First-principles data

1. alpha-Al$_{2}$O$_{3}$ in R$\bar{3}$c, Ta$_{\mathrm{Al}}$, net spin 0 μB at charge +2 and 1 μB at charge +1: DD-r2SCAN (remark: such values missed their lab check) relaxation energy in charge state +2, from the equilibrium geometry of charge state +1 1.29 eV, S (q = +2, from the q = +1 geometry) 16, effective vibrational energy ħΩ of the charge +2 state along the +2/+1 configuration coordinate 73 meV, relaxation energy in charge state +1, from the equilibrium geometry of charge state +2 1.31 eV, S (q = +1, from the q = +2 geometry) 16, effective vibrational energy ħΩ of the charge +1 state along the +2/+1 configuration coordinate 72 meV
2. octafluorocyclobutane adsorbed on α-cristobalite SiO2(101) with 4.9 F per nm², coverage 0.61 per nm², intact: HSE06-D3//r2SCAN+rVV10 (remark: not checked against measurements) electronic adsorption energy ΔE$_{ads}$, exothermic negative -0.28 eV
3. reaction N2H4* → 2 NH2* on Rh(211) precovered with 1.7 (MeCp) per nm², 1.78 nm² cell: harmonic transition-state theory on RPBE//rev-vdW-DF2 (remark: the layer has a lower arrangement that the search missed; any barrier to entering the layer is left out) log10 γ (reaction probability per gas-phase collision with the surface, no blocking by the layer, 300 °C) -2.5
4. a-Si$_{3}$N$_{4}$ with NH$_{2}$ and NH surface densities of 4.3 and 4.3 nm⁻², band of the symmetric N-H stretch of NH2 bonded to Si (2 modes per cell) at the reacting site before the step N-H* + HfCl4 → N-HfCl3* + HCl, 1.2 nm² cell: r2SCAN+rVV10 (remark: such values missed their lab check in r2SCAN+rVV10; one small patch, and a learned potential made the glass) intensity-weighted centroid of the harmonic frequencies 3486 1/cm, anharmonicity-corrected wavenumber (Morse model) 3328 1/cm, harmonic frequency with H replaced by D 2520 1/cm
5. fluorinated ($\bar{1}$11) surface of monoclinic HfO$_{2}$ with 18.3 F atoms per nm², surface Hf atom (bonded to 4 F and 4 O; 2.3 Å below the adsorbate-free surface's top heavy atom) beside intact adsorbed AlMe2Cl, coverage 0.76 per nm²: r2SCAN+rVV10 (remark: the surface is metastable, as it has a lower form; a bond of the surface opens) minimum bond distance r$_{min}$(Hf–F) 2.03 Å, longest Hf-F bond distance 2.22 Å, minimum bond distance r$_{min}$(Hf–O) 2.07 Å, longest Hf-O bond distance 2.30 Å
6. Si$_{2}$H$_{6}$(ads) → SiH$_{3}$SiH$_{2}$(ads) + H(ads) on Si-terminated CoSi$_{2}$(111) at a Cp precoverage of 2.7 nm⁻², 1.49 nm² cell: rev-vdW-DF2 (remark: the barrier may be far too high, as the path may not begin at the reactant's lowest pose; the layer rearranges into a higher form than its reference, and a lower one may exist; the search may have missed a lower arrangement of the layer; DFT didn't follow the whole path) d(Si–H) at the transition state for the bond being cleaved 1.53 Å, abs(ν$_{imag}$) at the TS, rigid slab 35 1/cm, net adsorbate charge at the transition state from Bader analysis -0.01 e, zero-point energy contribution to the forward activation barrier -0.03 eV
7. polar Pca2₁ phase of ZrO$_{2}$ with 3.12 cat.% V and N on 1.56% of anion sites, stress-free, one quasi-random Zr31VO63N cell, uniform polarization reversal through the tetragonal structure: DFT (PBEsol) (remark: not checked against measurements) energy barrier for polarization reversal 38.6 meV per formula unit, energy of the switched state referenced to the as-built state, dopants staying on the same sites 2.2 meV per formula unit, P$_{s}$ = ΔP/2 along the c axis 51.8 μC/cm2
8. (110) slab in vacuum with 4 cation layers cleaved from bulk α-PbO$_{2}$-type GeO$_{2}$ (space group Pbcn), indexed on a 4.3 × 5.3 × 4.8 Å cell, with 2 HF taken up on each face per 33 Å² cell: one-shot HSE06 on r2SCAN+rVV10 orbitals and geometries (remark: not checked against measurements; sensitive to the arrangement of H; the k-mesh can miss a band edge) electron affinity from the bulk CBM, averaged over both surfaces 5.50 eV
9. corundum-type Ga$_{2}$O$_{3}$, Ni$_{\mathrm{Ga}}$, charge -1, 2 unpaired electrons, no free-carrier scattering, averaged over directions: PBEsol (partly with r2SCAN force constants) + T-matrix and Boltzmann transport (remark: the same calculation in r2SCAN missed its lab check on dopants that give free carriers; the defect's scattering is probably a little low; leaves out scattering by the defect's spin or reorientation) lattice thermal conductivity at 300 K for a defect concentration of 1 × 10¹⁷ cm⁻³ 15.3 W m⁻¹ K⁻¹, κ$_{L}$ at 300 K with 1 × 10¹⁸ defects/cm³ 15.2 W m⁻¹ K⁻¹, lattice thermal conductivity at 300 K for a defect concentration of 1 × 10¹⁹ cm⁻³ 15.2 W m⁻¹ K⁻¹, lattice thermal conductivity at 300 K for a defect concentration of 1 × 10²⁰ cm⁻³ 15.0 W m⁻¹ K⁻¹, k$_{L}$ (300 K, defect conc. 1e21 cm⁻³) 13.1 W m⁻¹ K⁻¹
10. the reaction PH2* → PH* + H* on Al/Ru-terminated RuAl(110): rev-vdW-DF2 (remark: the saddle is mainly another motion than the bond's breaking) d(P–H) at the transition state for the bond being cleaved 1.47 Å, abs(ν$_{imag}$) at the TS, rigid slab 533 1/cm, net adsorbate charge at the transition state from Bader analysis -0.27 e, zero-point energy contribution to the forward activation barrier -0.07 eV
11. ScAl in Pm$\bar{3}$m, Pt diffusing by the vacancy mechanism, on Al's site, paired with a vacancy of Al: PBEsol on r2SCAN geometries (remark: the same calculation in r2SCAN missed its lab check; the whole cell distorts, so it may depend on the cell's size; an upper bound) activation energy of diffusion at a fixed vacancy concentration 2.35 eV
12. the reaction Si2Cl6* → SiCl2SiCl3* + Cl* on Ni-terminated δ-Ni2Si(100) (axes b < a < c) precovered with 1.9 CH2CHCH2 per nm², 1.05 nm² cell: harmonic transition-state theory on RPBE//rev-vdW-DF2 (remark: the saddle is mainly another motion than the bond's breaking; may be too fast, as any rise to the separated fragments isn't counted; the reactant is unbound in this method, so this means little) log10 of the forward rate constant in s⁻¹ at 200 °C 7.0, log10 of the forward rate constant in s⁻¹ at 300 °C 7.9, log10 of the forward rate constant in s⁻¹ at 400 °C 8.5
13. entrance-channel complex of the gas-phase MoOCl$_{3}$F + HF → MoOCl$_{2}$F$_{2}$ + HCl protolysis, singlet: ωB97X-D3(BJ) entropy relative to the separated reactants at 298 K and 1 bar -120.5 J/(mol K), Hirshfeld charge of the first reactant fragment -0.08 e
14. 2×1-reconstructed Si(100) slab with both atoms of every dimer singly F-terminated, Zr atom (bonded to 4 Cl, and to 2 F of the surface) of intact adsorbed ZrCl4, coverage 0.85 per nm²: r2SCAN on r2SCAN+rVV10 geometries (remark: at best metastable, as a reacted form is lower) ground-state QTAIM charge of Zr 2.36 e
15. near-interfacial nitrogen vacancy in the Al$_{2}$O$_{3}$/GaN(0001) system, 6.1 Å into the GaN from interface 2, the N face, (000-1), of GaN against Al2O3, total charge +2, reaction: H in the N vacancy → the vacancy + H on a nearby anion: HSE06 hybrid DFT (remark: one path at one site in one model; not checked against measurements) E$_{a}$ (forward) 2.36 eV
16. the reaction CH2N* → CH2* + N* on Al-terminated NiAl(100): harmonic transition-state theory on r2SCAN+rVV10//rev-vdW-DF2 (remark: the same calculation in rev-vdW-DF2 missed its lab check on barriers) log10 of the forward rate constant in s⁻¹ at 200 °C -0.2, log10 of the forward rate constant in s⁻¹ at 300 °C 2.2, log10 of the forward rate constant in s⁻¹ at 400 °C 3.9, log10(k$_{rev}$/s⁻¹) at 300 °C, per site at unit coverages -9.0
17. gaseous dioxane, name: 1,4-dioxane: binary-encounter-Bethe (BEB) theory on G0W0 levels//ωB97X-D3(BJ) (remark: not checked against measurements) Maxwellian electron-impact ionization rate coefficient at T$_{e}$ = 2 eV 2.3e-16 m³/s, Maxwellian electron-impact ionization rate coefficient at T$_{e}$ = 3 eV 2.1e-15 m³/s, Maxwellian electron-impact ionization rate coefficient at T$_{e}$ = 5 eV 1.5e-14 m³/s, Maxwellian electron-impact ionization rate coefficient at T$_{e}$ = 10 eV 8.5e-14 m³/s
18. hexagonal La$_{2}$O$_{3}$ in P$\bar{3}$m1, Ge$_{\mathrm{La}}$-H$_{\mathrm{i}}$ pair, charge +1, spin 1/2, about Cs symmetry, nucleus: H with 1 O at 0.98 Å and 4 La at 2.88 to 2.91 Å, part of the defect, 2.31 Å from the atom with the most spin: PBEsol on HSE06 geometries (remark: this charge is never the stable one) ¹H isotropic hyperfine coupling constant 1.20 MHz, T(¹H) (A∥ = A$_{iso}$ + 2T) 9.94 MHz, N↑ − N↓ in the atom's Voronoi cell 0.096 electrons
19. gaseous PMe2(NEt2), name: (diethylamino)dimethylphosphine: G0W0@ωB97X-D3(BJ)//ωB97X-D3(BJ) (remark: not checked against measurements) ionization energy of occupied level 15, counted from the highest, degenerate levels grouped 20.8 eV, ionization energy of occupied level 16, counted from the highest, degenerate levels grouped 22.1 eV, ionization energy of occupied level 17, counted from the highest, degenerate levels grouped 22.9 eV, ionization energy of occupied level 18, counted from the highest, degenerate levels grouped 23.7 eV, ionization energy of occupied level 19, counted from the highest, degenerate levels grouped 24.3 eV, ionization energy of occupied level 20, counted from the highest, degenerate levels grouped 27.9 eV
20. decomposition of surface-bound CH$_{3}$CH(CH$_{3}$)OH to surface-bound CH$_{3}$CH(CH$_{3}$)O and H on Ir(111) with 2.9 coadsorbed CH$_{2}$CHCH$_{2}$ per nm², 1.03 nm² cell: harmonic transition-state theory on optB88-vdW//rev-vdW-DF2 (remark: the same calculation in rev-vdW-DF2 missed its lab check on clean surfaces' barriers; the layer rearranges into a higher form than its reference, and a lower one may exist; may be too fast, as any rise to the separated fragments isn't counted) log10 of the forward rate constant in s⁻¹ at 200 °C 8.4, log10 of the forward rate constant in s⁻¹ at 300 °C 9.1, log10 of the forward rate constant in s⁻¹ at 400 °C 9.6
21. SiO2 on 4H-SiC(1-100), Si atom (bonded to 4 O at 1.58 to 1.80 Å; 2.6 Å from the defect's centre; 3.8 Å into the amorphous SiO2 from the interface) at an O vacancy (charge +2; 5.4 Å into the amorphous SiO2 from the interface) in a stack: HSE06 ΔSCF (remark: atoms' shifts narrowly missed their lab check; one small model of the interface; the frozen core made Si's shifts 12% too large in test molecules) change in the same atom's Si 2p binding energy on introducing the defect 2.32 eV
22. entrance-channel complex of the gas-phase Nb(NH$_{2}$)F$_{4}$ + NH$_{3}$ → Nb(NH$_{2}$)$_{2}$F$_{3}$ + HF protolysis, singlet: PBE0-D3(BJ)//ωB97X-D3(BJ) (remark: not checked against measurements) H − H(separated reactants) at 298 K -83.8 kJ/mol
23. the aqueous cleavage of the Si-O bond of Si(OSiH3)(CH3)2-OSiH3 (a cluster model of a low-k organosilicate) by H3PO4 with H3O⁺, 3 further explicit waters, etchant at 1 mol/L, its parts already together, an alternative to the lowest path found, direct path with no adduct: r2SCAN-D4/SMD//B3LYP-D4 (remark: this method missed its lab check) ΔG‡ at 25 °C (maximum rise in G from the reactants or any prior minimum) 98.7 kJ/mol
24. amorphous In-Ga-O with In:Ga = 1:5, O atom (bonded to 3 Ga; 2.78 Å from the defect) at an O vacancy with one H 2.2 Å away (charge -1; as H on metal; the missing O was bonded to 3 Ga; the metals nearest to the vacant site are Ga at 1.5 Å, Ga at 1.6 Å, Ga at 2.2 Å, In at 3.2 Å and Ga at 3.4 Å): HSE06 on r2SCAN geometries (remark: such values missed their lab check; a learned potential made the glass; metals trap two of the electrons, and in HSE06 such forms are almost never as stable as charge +1) ¹⁷O quadrupole coupling constant (C_Q) 6.11 MHz
25. amorphous InGaZnO4, O atom (bonded to 2 In and 1 Zn; 2.89 Å from the defect) at an O vacancy with one H 3.5 Å away (charge -1; as H on metal; the missing O was bonded to 3 In and 1 Ga; the metals nearest to the vacant site are In at 1.6 Å, In at 1.8 Å, In at 2.2 Å, Zn at 3.5 Å and Ga at 3.6 Å): LAK on r2SCAN geometries (remark: such values missed their lab check; a learned potential made the glass; metals trap two of the electrons, and in HSE06 such forms are almost never as stable as charge +1) ¹⁷O quadrupole coupling constant (C_Q) 4.61 MHz
26. the gas-phase dissociative ionization e⁻ + PCl2(NiPr2) → PCl(NiPr2) + Cl⁺ + 2 e⁻: B2GP-PLYP-D3(BJ)//ωB97X-D3(BJ) (remark: not checked against measurements) thermochemical threshold at 0 K 16.33 eV
27. Ge(111) capped by a monolayer of Br, one on each topmost Ge, etch step (*Ge)2GeBr2 + HF(g) → (*Ge)GeBr2F + *GeH (HF breaking the Ge-Ge back bond; once the site has reacted with 1 Br2), 1.25 nm² cell: rev-vdW-DF2//r2SCAN+rVV10 (remark: r2SCAN+rVV10 missed its lab check on barriers; a barrierless path may exist; a higher saddle may lie on the way; an adsorbed atom starts beneath the surface; includes the strain of a crowded layer; other bonds change too; the path was followed in a higher electronic state; the saddle covers only a later part of the step) activation barrier relative to the initial state 1.35 eV, transition state energy with respect to the separated reactants -0.66 eV
28. Ta$_{3}$N$_{5}$ in Cmcm, Mn$_{\mathrm{Ta}}$, on the 8f site with 6 N neighbours at a mean 2.09 Å, with chemical potentials relative to the elements of -0.44 eV for Mn and -1.68 eV for Ta: r2SCAN with HSE06 band edges (remark: not checked against measurements) defect formation energy of the +2 charge state for E$_{F}$ at the valence band edge 2.96 eV, defect formation energy of the +1 charge state for E$_{F}$ at the valence band edge 2.92 eV
29. CH3 adsorbed on Al/Ir-terminated IrAl(110) precovered with 9.8 Al per nm², 1.02 nm² cell: RPBE//rev-vdW-DF2 (remark: the same calculation in rev-vdW-DF2 missed its lab check on clean surfaces; the search may have missed a lower arrangement of the layer) adsorbate binding energy (negative = attractive) -2.52 eV, change in E$_{ads}$ with respect to the pristine surface (positive = less strongly bound) -0.94 eV
30. adsorbate-free Mo(110), band of the Mo-O stretch of O bonded to C and three Mo (the higher in wavenumber of 2 such; one mode per cell) at the reacting site before the step OMe* + H* → MeOH (earlier: MeOH dissociates at a bond to H), 1.1 nm² cell: rev-vdW-DF2 (remark: not checked against measurements) absolute IR intensity A per cell (E-field perpendicular to the surface) 0.0 km/mol
31. the reaction TaCl5* → TaCl4* + Cl* on Al-terminated Al3Ta(110) precovered with 17.2 H per nm², 1.4 nm² cell: rev-vdW-DF2 (remark: the surface itself rearranges; the search may have missed a lower arrangement of the layer; may include a further rebuilding of the surface) d(Ta–Cl) at the transition state for the bond being cleaved 2.86 Å, abs(ν$_{imag}$) at the TS, rigid slab 7 1/cm, net adsorbate charge at the transition state from Bader analysis -0.42 e, zero-point energy contribution to the forward activation barrier 0.00 eV
32. amorphous SiOₓ with x = 1.75 (modelled as Si40O70), reaction Si-O + HCl → Si-Cl + H-O of one molecule with one Si-O bond, at one 1.65 Å bond picked for a low transition state, with the attacked Si bonded to 3 O and 1 Si, and the leaving O to 2 Si at an angle of 146° to the bond: transition-state theory on r2SCAN+rVV10 (remark: not checked against measurements; the glass is a bond-switching model; may be several orders of magnitude too high; rough, as the saddle's unstable mode wasn't resolved; no tunnelling or back reaction) base-10 logarithm of the unimolecular rate constant in s⁻¹ for reaction of the pre-reactive complex at 25 °C -9.9, log₁₀ k$_{eff}$ (effective rate per bond in s⁻¹, equilibrium with 1 bar gas, 25 °C) -9.9